1. amorphous In-Ga-Zn-O (In:Ga:Zn = 4:1:1), random O atom, pristine structure: r²SCAN with half a core hole (remark: such values missed their lab check; a learned potential made the glass) centroid of the O K-edge absorption (over 528 to 548 eV, with 1 eV broadening, calibrated to ZnO's measured peak, mean over the 3 sites where it's bonded to 2 In and 2 Zn) 538.62 eV, centroid of the O K-edge absorption (over 528 to 548 eV, with 1 eV broadening, calibrated to ZnO's measured peak, mean over the 6 sites where it's bonded to 3 In) 538.18 eV, centroid of the O K-edge absorption (over 528 to 548 eV, with 1 eV broadening, calibrated to ZnO's measured peak, mean over the 4 sites where it's bonded to 3 In and 1 Ga) 538.72 eV, centroid of the O K-edge absorption (over 528 to 548 eV, with 1 eV broadening, calibrated to ZnO's measured peak, mean over the 12 sites where it's bonded to 3 In and 1 Zn) 538.42 eV, centroid of the O K-edge absorption (over 528 to 548 eV, with 1 eV broadening, calibrated to ZnO's measured peak, mean over the 8 sites where it's bonded to 4 In) 538.26 eV, centroid of the O K-edge absorption (over 528 to 548 eV, with 1 eV broadening, calibrated to ZnO's measured peak, mean over the 3 sites where it's bonded to 1 In, 1 Ga and 1 Zn) 538.95 eV
2. saddle point for the gas-phase Ta(NH2)I4 + NH3 → Ta(NH2)2I3 + HI protonolysis reaction, step 2 of the 2-step path with 2S+1 = 1: ωB97X-D3(BJ) magnitude of the imaginary frequency 618 cm-1, total Hirshfeld charge on the first reactant's atoms -0.05 e
3. α-cristobalite SiO2(101) with 2.4 OSiMe3 and 2.4 OH per nm², C atom (in C5H5F3O2; bonded to 2 C and O) of reacted trifluoroacetylacetone (enol) (turned into C6H8F3O2 (with CH3 from the slab, on Si)), coverage 0.61 per nm²: r²SCAN ΔSCF on r²SCAN+rVV10 geometries (remark: not checked against measurements; one of several forms of this termination; other products may be lower) core-level C 1s binding-energy shift (relative to C bonded to O and 2 C in gaseous Htfac, 1.31, 1.38 and 1.48 Å from its heavy neighbours) -2.30 eV, initial-state part of the C 1s shift (relative to C bonded to O and 2 C in gaseous Htfac, 1.31, 1.38 and 1.48 Å from its heavy neighbours) -1.62 eV, final-state (screening) part of the C 1s shift (relative to C bonded to O and 2 C in gaseous Htfac, 1.31, 1.38 and 1.48 Å from its heavy neighbours) -0.68 eV
4. Fe on Ga's site with added H near the interface of SiO2 on the polar faces of GaN, depth 3.2 Å in the GaN, Ga-polar (0001) face against SiO2, interface 1: HISS (remark: one site in one model; shallow levels aren't counted; its depth differs with its charge) stable charge with the Fermi level at the VBM of GaN 1 e, stable charge with the Fermi level at the CBM of GaN -1 e
5. OsSi (Pm-3m), free-standing (100) nanofilm (thickness 1.91 nm), 13 atomic layers, Si-terminated on both sides, T = 300 K, transport along [010]: PBEsol + non-self-consistent spin-orbit coupling on rescaled r²SCAN geometries (remark: not checked against measurements; functionals differ widely on its moments; run without spin, though it may be magnetic) ballistic conductance per width 15.5 G₀/nm, ballistic conductance per cross-sectional area 0.631 ×10¹⁵ S/m², ratio to the bulk's ballistic conductance per area 1.78, ratio to the bulk's conductivity (at the same constant relaxation time) 1.01
6. Al2SbAs (P-4m2), Cu on the Al site, ordered alloy, chemical potentials referenced to the elemental phases: r²SCAN+rVV10 with HSE06 band edges + a polaron self-interaction correction (remark: not checked against measurements) formation energy with Fermi level in mid gap 1.89 eV, most stable charge with Fermi level in mid gap -1 e
7. Ge(111) whose top-layer Ge atoms each carry one F, etch step Cl2(g) → Cl (on its neighbour Ge) + Cl (on the site's own Ge), with the surface's Ge-Ge (the named bond) parted (the first reaction of Cl2 near the Ge-Ge back bond of (*Ge)2GeF2; once the site has reacted with 1 F2), surface area of 1.25 nm² per cell: transition-state theory on HSE06-D3(BJ)//r²SCAN+rVV10 (remark: r2SCAN+rVV10 missed its lab check on barriers; an adsorbed atom starts beneath the surface; another bond may react more easily) log10 of the rate of crossing the barrier in s⁻¹ (from the gas at 1 Torr, per free site, 25 °C) -11.3, log10 of the rate of crossing the barrier in s⁻¹ (from the gas at 1 Torr, per free site, 250 °C) -5.4, log10 of the rate of crossing the barrier in s⁻¹ (from the gas at 1 Torr, per free site, 600 °C) -2.1, log10 of the rate constant of crossing the barrier in s⁻¹ (from the adsorbed state, 25 °C) -4.3, log10 of the rate constant of crossing the barrier in s⁻¹ (from the adsorbed state, 250 °C) 2.7
8. Si at the coincidence interface of Cu(001) with TiN(001), one solute atom per 0.83 nm², matched at 13:9 surface cells, rotated by 33.7°, TiN strained by 1.5% and 1.5%: r2SCAN meta-GGA (remark: this method missed its lab check; an idealized interface, with no sites tried inside the TiN) Rice-Wang change in the work of separation per solute atom (negative if embrittling) (solute on the Cu fracture surface) -0.08 eV, change in the work of separation per area (solute on the Cu fracture surface) -0.02 J/m²
9. amorphous In-Ga-Zn-O (In:Ga:Zn = 3:2:1), O atom (bonded to 2 In and 1 Zn; to 2 In and 2 Zn without the defect; 1.91 Å from the defect) at an O vacancy (charge +2; the missing O was bonded to 2 In and 1 Ga; nearest metals Ga at 2.3 Å, In at 2.5 Å, In at 2.6 Å, Zn at 2.9 Å and In at 3.1 Å): r2SCAN meta-GGA (remark: not checked against measurements; a learned potential made the glass; without the cell's charged background, about 0.2 eV higher per unit of positive charge; with the core hole its sign may differ) initial-state O 1s binding-energy shift (relative to its element's mean in the defect-free film) -0.67 eV, initial-state O 1s binding-energy shift (relative to the same atom without the defect) -0.45 eV
10. cubic diamond (C), Os on a lattice site, charge -1, spin 1/2, about C3v symmetry, nucleus: C with 4 C at 1.50 to 1.56 Å and 1 Os at 2.49 Å, 2.49 Å from the atom with the most spin, mean of 3 alike: r²SCAN on HSE06 geometries (remark: in a test radical the isotropic part was over 25% off the all-electron value) isotropic ¹³C hyperfine coupling a -9.67 MHz, axial ¹³C hyperfine coupling b (A∥ = a + 2b) -0.81 MHz
11. the reaction Hf(NH)Br3* → HfBr3* + NH* on Hf/N-terminated HfN(100): harmonic transition-state theory on RPBE//rev-vdW-DF2 (remark: only an estimate, as no saddle converged) log10 of the forward rate constant in s⁻¹ (200 °C) -13.4, log10 of the forward rate constant in s⁻¹ (300 °C) -8.9, log10 of the forward rate constant in s⁻¹ (400 °C) -5.7, log10 of the backward rate constant in s⁻¹ (300 °C, per site at unit coverages) 7.7
12. boron solute at the Σ5 (210)[001] coincidence-site-lattice symmetric tilt boundary in bcc tungsten, 1 solute atom per 0.90 nm²: RPBE (remark: only its sign in r2SCAN was checked against measurements; may depend strongly on the coverage; the fracture surfaces are metastable) Rice-Wang change in the work of separation per solute atom (negative if embrittling) (solute at its most stable site on either fracture surface) 0.44 eV